compound & space group & system & method & mean in-plane tensile surface stress [N/m] \\
\hline
Ca2InRhO6 & P21/c & (010) surface, ending in O over O & r²SCAN & 0.0 \\
(0001)-oriented Pd2Ni3 surface & R-3m & Pd termination above Ni & r²SCAN & 1.8 \\
(001)-oriented CuPdCa2 surface & P21/m & Ca termination above Cu & r²SCAN & 0.9 \\
(10-10)-oriented Ta6CN2 surface & P-31m & Ta2N termination above Ta2C & r²SCAN & 0.5 \\
(10-11)-oriented Zn2Cu2Ca3As4 surface & P-3m1 & Ca (out of CaAs) termination above Cu, As (out of CaAs) and As & r²SCAN & -0.3 \\
SrPtSbO6 & P312 & (0001) surface, ending in half a plane of Sr over 3 O & r²SCAN & -0.9 \\
(010)-oriented Ir2Mg5La surface & Immm & 2 Mg termination above LaMgIr2 & r²SCAN & 1.4 \\
TaW & Fd-3m & (100) surface, ending in TaW over TaW & r²SCAN & 1.2 \\
(112)-oriented Ga4Zn3Ca2Ge surface & P-4m2 & ZnGa termination above Ca2ZnGa2Ge & r²SCAN & 1.6 \\
(110)-oriented Hg4TeSe3 surface & Pmn21 & HgTe termination above HgSe & r²SCAN+rVV10 & 0.3 \\
(110)-oriented Hf3Si surface & Pm-3m & a half layer of HfSi termination above 2 Hf & r²SCAN & 2.6 \\
ScNiB4 & Pbam & (211) surface, ending in ScNiB4 over ScNiB4 & r²SCAN & 2.8 \\